Computed values

CdHgZn<sub>2</sub>S<sub>4</sub> (space group Pm) was studied in sX-LDA, where its calculated widest gap near the Fermi level equals 1.543 eV and its calculated gap between filled and empty levels equals 1.543 eV.
A (100) slab of La<sub>2</sub>Zn<sub>2</sub>In (space group P4/mbm) (14.4 Å thick layer) was studied in DFT (PBEsol), where its density of states within about 0.2 eV of the Fermi level equals 0.843 states/eV per atom.
A (010) slab of Ca<sub>3</sub>Ni<sub>2</sub>Ga<sub>4</sub> (space group C2/m) (8.6 Å thick layer) was studied in DFT (r2SCAN), where its mean distance to the nearest neighbour equals 2.536 Å, its distance between the film's outermost nuclei equals 6.761 Å and its shortest distance between two atoms equals 2.305 Å.
Within DFT (r2SCAN), a Zr atom occupying a Sc lattice site (site 1 of 3) in Sc<sub>6</sub>AlN<sub>7</sub> (space group I4/mmm) (8.33% Zr-doped) is found to have a lattice constant a of 3.156 Å, a lattice constant c of 31.08 Å, a mean distance from the doped site to its 6 nearest neighbours of 2.215 Å and a change in volume per atom of 0.449 %.
Within DFT (r2SCAN), a neutral Nb-on-Ti antisite defect (site 3 of 3) in Zr<sub>2</sub>Ti<sub>3</sub>NbN<sub>6</sub> (space group P3m1) (48-atom supercell, referenced to the pure elements) is found to have a formation energy of 1.35 eV.
A vanadium atom occupying a Cr lattice site (site 2 of 2) in TiCrN<sub>2</sub> (space group P-3m1) (1 out of 12) was studied in DFT (r2SCAN) (remark: not the ground state; doubtful), where its substitution energy equals -1.43 eV.
A (010) slab of CsRbO<sub>2</sub>Cl (space group Cm) (7.3 Å thick layer) was studied in hybrid DFT (HSE06) (remark: doubtful: the cells may differ in a second way, such as a distortion that only some of them made, so their differences needn't come from the stated change), where its work function equals 4.47 eV.
Within DFT (r2SCAN), Au substituting for Sn in D019 Ti3Sn (space group P63/mmc) (1 in 6) is found to have a lattice constant a of 5.854 Å, a lattice constant c of 4.757 Å, a mean distance from the doped site to its 12 nearest neighbours of 2.908 Å and a change in volume per atom of -1.015 %.
Within PBEsol+SOC, dolomite-type BaB<sub>2</sub>SnO<sub>6</sub> is found to have a calculated widest gap near the Fermi level of 3.816 eV and a calculated gap between filled and empty levels of 3.816 eV.
A neutral Fr vacancy in Fr2AgInCl6 (space group Fm-3m) (40-atom cell, from the pure elements) was studied in DFT (r2SCAN), where its formation energy equals 5.40 eV.
Within vdW-DF2, an As atom occupying an Ir lattice site in L12 TiIr<sub>3</sub> (1 out of 24) (remark: doubtful: it includes the strain energy of another functional's geometry) is found to have a substitution energy of 0.91 eV.
A (001) slab of LaFeF<sub>6</sub> (space group Fm-3m) (8.5 Å thick layer) was studied in EV93, where its ionization potential equals 7.03 eV.
A P atom occupying an O lattice site in delafossite silver aluminium oxide (space group R-3m) (1 out of 26) was studied in DFT (r2SCAN), where its substitution energy equals 7.11 eV.
Within DFT (r2SCAN), a (110) slab of Nb<sub>5</sub>Cu (space group P4/mmm) (4.7 Å thick layer) is found to have a work function of 4.40 eV.
Sn2GeSSe5 (space group Cm) was studied in r2SCAN+rVV10, where its volume equals 24.8 Å³/atom.
The (100) surface of La2FeAlO6 (space group I4/m) (5.4 Å film) was studied in DFT (PBEsol) (remark: not the ground state), where its ionization potential equals 4.35 eV.